Computed values

manganese chromium oxide (MnCr₂O₈) (P3̄, #147), 2D slab, 1 ML; HISS; IP: 10.6 eV
Sr2NH (R-3m), (10-10) surface, 5.4 Å film; HSE06; IP: 2.5 eV